At the CCSD(T) with measured sublimation enthalpies and rev-vdW-DF2's formation energy of the solid level, the reaction Cu(P(CH3)3)Cp(g) + 2 AlH3(N(CH3)3)(g) → CuAl(s) + AlCp(g) + 2 N(CH3)3(g) + P(CH3)3(g) + 3 H2(g) shows a ΔH(298 K) of reaction of 0.77 eV.
At the RPBE//r²SCAN+rVV10 level, the reaction Cu* + 2 HCl(g) + PMe3(g) → Cu vacancy holding 2 H + CuCl2(PMe3)(g) at a top Cu atom (originally bonded to 3 O) on bare CuO(111) (1.39 nm² cell) (remark: not checked against measurements; another spin state is close in energy; its electronic state is in doubt; r2SCAN+rVV10 distorts this crystal's cell) shows a total reaction energy per atom removed of -2.04 eV.
At the RPBE//r²SCAN+rVV10 level, the ligand transfer F* + AlCl(CH3)2 → CH3* + AlFCl(CH3), which hands CH3 to a top In atom (originally bonded to 3 O and 3 F; already with 2 CH3 in place of as many F; already 2.7 Å from its original site) on fluorinated bixbyite In2O3(111), with 3.4 F per nm² (1.78 nm² cell) (remark: r2SCAN+rVV10 missed its lab check on barriers; the barrier may be largely the molecule's release from another site) shows a TS energy relative to separated reactants of 0.12 eV.
At the HSE06 on r²SCAN geometries level, a Zn atom (neighbours O at 1.95, 1.95 and 1.97 Å; H at 1.61 Å; nearest metal Ga at 2.89 Å; 1.61 Å from the defect) at interstitial H (charge -1; as H on metal; nearest metals Zn at 1.6 Å, Ga at 1.7 Å, Ga at 3.0 Å, Ga at 3.1 Å and Ga at 3.6 Å) in amorphous Ga-Zn mixed oxide with a molar Ga-to-Zn ratio of 5:1 (remark: such values missed their lab check; a learned potential made the glass; usually not the lowest form at this charge) shows a ⁶⁷Zn NMR quadrupolar coupling parameter C_Q of -14.5 MHz and an electric field gradient asymmetry parameter of 0.81.
According to rev-vdW-DF2, an ordered monolayer of the aminosilane C22H49NSi (O-H* + R-SiMe2(NMe2) → O-SiMe2R* + HNMe2, R = octadecyl) on hydroxylated wurtzite ZnO(0001), with 5.6 bridging OH per nm² (molecules packed at 2.77 per nm², 1 to a cell) (remark: the polar slab has an unscreened field) has a number of gauche defects in the chains of 0 per cell, a mean number of adsorbate–substrate bonds of 1 per molecule and a Si(molecule)–O(surface) bond length of 1.65 angstrom.
At the r²SCAN+rVV10 level, antipolar orthorhombic Pbca ZrO2 with cation fractions of 6.25% lanthanum and 6.25% niobium (epitaxial constraint: polar phase (001), biaxial strain -2%, orientation of lowest energy for this phase, 1 SQS, Zr28La2Nb2O64) shows a La effective coordination number of 6.9, an average length of bonds to La of 2.380 angstrom, a Zr effective coordination number of 6.7, an average length of bonds to Zr of 2.151 angstrom, a Nb effective coordination number of 6.6 and an average length of bonds to Nb of 2.053 angstrom.
According to PBEsol on r²SCAN geometries, the Mn_Ir defect in IrSi (#62) (remark: not checked against measurements) has a Mn impurity formation energy, referenced to bulk Mn and bulk Ir of 0.68 eV.
At the r²SCAN ΔSCF on r²SCAN+rVV10 geometries level, a surface Ti atom (bonded to 4 O, and to 2 N of the adsorbate; 1.4 Å below the adsorbate-free surface's top heavy atom) beside the adsorbed product of the step OH* + N2H4 → NHNH2* + H2O on hydroxylated (001) face of anatase-phase TiO2 bearing 4.7 terminal OH groups per square nanometer (surface coverage 0.78 nm⁻²) (remark: the real surface's full reconstruction is left out; its calibration, in a metal, may not carry over; the product may have lower forms; less sure for a transition metal in a compound) shows a Ti 2p3/2 core-level binding energy (CLBE, from the surface's pre-adsorption vacuum level, aligned to one measured peak) of 462.81 eV.
According to r²SCAN+rVV10 on rescaled rev-vdW-DF2 geometries, diffusion of C toward the bulk at the Co/Si-terminated CoSi(100) surface (1.3 C/nm², most stable site at depth ≤ 2.15 Å → most stable site at 2.15–4.3 Å depth) (remark: not checked against measurements; the slab may have a lower magnetic state; not the effective barrier, as the route passes a lower minimum that would trap the atom) has an ETS − EIS without zero-point energy of 1.96 eV.
At the HSE06 at r²SCAN's lattice level, the H_i-V_Sn associate in romarchite (SnO) (charge -1, C1 but nearly Cs symmetry, local vibrational mode: the highest of 3, mainly a stretch of O-H) shows a vibrational frequency in the harmonic approximation of 3734 1/cm.
According to r²SCAN+rVV10, Ge(111) with a full top-site H termination (one H per top Ge atom) after adsorbing 0.8 HF per nm² (simulation cell with a 1.25 nm² cross-section parallel to the surface) (remark: a rebuilt layer, which a real surface needn't reach) has a ⟨q_Bader⟩, added F, CN_Ge = 1 of -0.73 e and a d(F-Ge), mean for added F bonded to 1 Ge of 1.774 angstrom.
According to r²SCAN with a full core hole, the mean spectrum of 8 random O atoms in amorphous Ga-Zn mixed oxide with a molar Ga-to-Zn ratio of 1:5 (defect-free, melt-quenched sample 6, broadened by 1 eV, energy scale aligned to the experimental peak of ZnO) (remark: such values missed their lab check; a learned potential made the glass) has a photon energy at which the O K-edge absorption cross section first reaches 0.25 Mb of 532.25 eV, an O K-edge XAS centroid (528–548 eV) of 538.55 eV and an O K-edge absorption peak energy (single peak) of 535.0 eV.
At the ωB97M-V/C-PCM//B3LYP-D4 level, the aqueous-phase reaction of H3PO4, aided by H3O⁺, with the silicon nitride model compound Si(NH2)(OH)2-N(SiH3)2 to break the Si–N bond (3 additional explicit water molecules, 1 M preassociated etchant, associative pathway) (remark: this method missed its lab check; the change with temperature is unreliable; probably overstates the barrier, as another protonated group would leave first; ωB97M-V's Si-N barriers are far below those from measured etch rates) shows a log10 of the reaction rate per bond in 1/s from the Eyring equation at 80 °C with the preassociated etchant complex at 1 M of 4.2 and a log10 of the reaction rate per bond in 1/s from the Eyring equation at 160 °C with the preassociated etchant complex at 1 M of 5.1.
According to PBEsol on HSE06 geometries, Ti on Mg's site next to a vacancy of Mg in MgO (Fm-3m) (charge -1, spin 1/2, about Cs symmetry, nucleus: O with 5 Mg at 2.10 to 2.13 Å and 1 Ti at 2.17 Å, 2.17 Å from the atom with the most spin) has an a_iso(¹⁷O) of 1.75 MHz, an A_dip(¹⁷O) (A∥ = A_iso + 2A_dip) of -2.54 MHz, a CQ(¹⁷O) of -0.76 MHz and a site spin magnetisation (Voronoi-cell integration) of 0.020 electrons.
According to HSE06 (partly with r²SCAN force constants) + T-matrix and Boltzmann transport, Mo on C's site in C (Fd-3m) (charge +2, Mo relaxed off the site, no free-carrier scattering) (remark: the same calculation in r2SCAN missed its lab check on dopants that give free carriers; from a small supercell, whose images affect the defect strongly) has a 300 K lattice thermal conductivity at a defect density of 1E17 cm-3 of 2570 W m⁻¹ K⁻¹, a 300 K lattice thermal conductivity at a defect density of 1E18 cm-3 of 2320 W m⁻¹ K⁻¹, a phonon thermal conductivity at 300 K and a defect density of 1 × 10¹⁹ cm⁻³ of 1410 W m⁻¹ K⁻¹ and a lattice thermal conductivity (LTC) with 1 × 10^20 defects/cm^3 at T = 300 K of 448 W m⁻¹ K⁻¹.
According to rev-vdW-DF2, inward hopping of B at the Si termination of PtSi(011) (b<a<c, 1.3 B/nm², from the preferred site on the surface down to the preferred site no deeper than 2.37 Å) (remark: not checked against measurements; metastable, as a structure with a displaced host atom lies lower; a lower route may have been missed; a lower minimum on the outer side makes the barrier from there higher; the saddle leads to a state with a displaced host atom) has an energy barrier for the entire pathway, neglecting zero-point vibrational energy of 1.18 eV, a zero-point energy correction to the barrier of -0.04 eV and a rate prefactor ν at 300 °C of 7.2e+12 s⁻¹.
At the r²SCAN with half a core hole level, the mean spectrum of 64 random O atoms in amorphous In-Ga mixed oxide with a molar In-to-Ga ratio of 3:1 (pristine, broadened by 1 eV, energies aligned to the experimental peak of ZnO) (remark: such values missed their lab check; a learned potential made the glass) shows a photon energy at which the O K-edge absorption cross section first reaches 0.25 Mb of 531.67 eV, an O K-edge XAS centroid (528–548 eV) of 538.60 eV, a photon energy of the 1st of 2 absorption maxima at the oxygen K edge of 534.0 eV and an E_peak (O K-edge XAS, 2nd of 2 peaks) of 538.5 eV.
At the r2SCAN level, an In atom (bonded to 5 O; 3.77 Å from the defect) at an O vacancy with one H 3.8 Å away (charge -1; as H on metal; the missing O was bonded to 3 Ga; the metals nearest to the vacant site are Ga at 1.4 Å, In at 2.1 Å, Zn at 2.4 Å, Ga at 3.3 Å and Ga at 3.4 Å) in amorphous phase of In-Ga-Zn-O with 1:3:2 cation stoichiometry (remark: not checked against measurements; a learned potential made the glass; metals trap two of the electrons, and in HSE06 such forms are almost never as stable as charge +1; without the cell's charged background, about 0.2 eV higher per unit of positive charge; with the core hole its sign may differ) shows an initial-state In 1s core-level binding energy shift relative to the In average in the defect-free film of 0.15 eV and an In 1s binding energy shift in the initial-state approximation, relative to the same atom without the defect of -0.14 eV.
At the PBEsol level, polar orthorhombic (Pca21) Hf0.5Zr0.5O2 with Ga on 12.5% of the cation sites and compensating vacancies on 3.12% of the O sites ((111) film at 0% biaxial strain, one quasi-random Hf14Zr14Ga4O62 cell, uniform polarization reversal with oxygen crossing the cation planes, through Pbcm) (remark: not checked against measurements; includes an atom's hop to another site) shows a polarization switching barrier of 134.2 meV per formula unit, a reaction energy of polarization switching, E_final − E_initial, without dopant rearrangement of 16.8 meV per formula unit and a half of the polarisation reversal 2P_s along the c-axis of 75.4 μC/cm2.
At the r2SCAN level, the Si_N-Mg_Si associate in beta-Si3N4 (#176) (N site type: 3 × Si at mean 1.74 Å, spin polarization 0 μB at q = -1 and 1 μB at q = -2, metastable minimum used for q = -1) (remark: this method missed its lab check) shows a (1-/2-) defect level above the top of the valence band of 3.19 eV and a (1-/2-) defect level below the bottom of the conduction band of 1.80 eV.
According to binary-encounter-Bethe (BEB) theory on G0W0 levels//ωB97X-D3(BJ), gaseous ZrClBr2 (name: dibromochlorozirconium) (remark: not checked against measurements) has a total cross section for ionization by electron impact at 70 eV of 16.4 Å², a total cross section for ionization by electron impact at 100 eV of 15.5 Å², a total cross section for ionization by electron impact at 200 eV of 11.7 Å², a total cross section for ionization by electron impact at 500 eV of 6.60 Å² and a total cross section for ionization by electron impact at 1000 eV of 3.93 Å².
At the r²SCAN on HSE06 geometries level, the Sn_Hf-C_O associate in monoclinic HfO2 (charge -1, spin 1/2, on the O site with 4 Hf at a mean 2.20 Å, about C1 symmetry, nucleus: C with 1 Sn at 2.06 Å and 3 Hf at 2.24 to 2.31 Å, part of the defect and with the most spin) (remark: this charge is never the stable one; in a test radical the isotropic part was over 25% off the all-electron value) shows an isotropic ¹³C hyperfine coupling constant of 93.7 MHz and a ¹³C anisotropic hyperfine parameter b (A∥ = a + 2b) of 62.9 MHz.
At the transition-state theory with Eckart tunneling on CCSD(T)//ωB97X-D3(BJ) level, the gas-phase abstraction AlH(CH3)2 + F → AlH(CH2)(CH3) + HF (remark: this method's rates of abstraction were about tenfold off measurements; in ωB97M-V at 300 °C it's limited by collisions, so only an upper bound; overstated, as the saddle lies below the reactants; the pair may be trapped as a complex) shows a log₁₀[k∞(100 °C)/(cm³ molec⁻¹ s⁻¹)] of -9.2, a log₁₀[k∞(200 °C)/(cm³ molec⁻¹ s⁻¹)] of -9.2, a log₁₀[k∞(300 °C)/(cm³ molec⁻¹ s⁻¹)] of -9.1 and a log₁₀[k∞(400 °C)/(cm³ molec⁻¹ s⁻¹)] of -9.1.
According to r²SCAN+rVV10, niobium cluster containing 6 atoms, supported on rhodium(111) (putative global minimum, unreacted with the surface) (remark: this method missed its lab check; the program warned about an electronic state; the slab's magnetism may be an artefact) has a detachment energy of one atom to an isolated adatom of -0.23 eV.